Computed values

* amorphous 4:1:1 indium-gallium-zinc oxide, O atom (of a hydroxyl; neighbours In at 2.11 Å (which has 6 O), In at 2.29 Å (6 O), In at 2.38 Å (6 O); H at 0.980 Å; 0.98 Å from the defect) at interstitial H (charge +1; as a hydroxyl; nearest metals In at 2.4 Å, In at 2.6 Å, In at 2.7 Å, Ga at 2.8 Å and Ga at 2.8 Å): LAK with a full core hole on r2SCAN geometries (remark: such values missed their lab check; a learned potential made the glass; includes a lasting rearrangement of the glass) oxygen K-edge absorption threshold shift ΔE relative to the same atom in the absence of the defect 2.04 eV, O K-edge XAS spectral centroid relative to that of the same atom in the absence of the defect 1.11 eV
* underdense amorphous InGaZnO4 of density 5.53 g/cm³, O atom (neighbours Zn at 1.88 Å (which has 3 O), Zn at 1.93 Å (4 O), In at 2.01 Å (4 O); 3.39 Å from the defect) at an O vacancy (charge +2; the missing O was bonded to 2 In and 1 Zn; nearest metals Zn at 2.8 Å, In at 2.9 Å, Zn at 3.2 Å, In at 3.3 Å and Ga at 3.6 Å): r2SCAN with half a core hole (remark: such values missed their lab check; a learned potential made the glass) oxygen K-edge absorption threshold shift ΔE relative to the same atom in the absence of the defect 0.01 eV, O K-edge XAS spectral centroid relative to that of the same atom in the absence of the defect -0.08 eV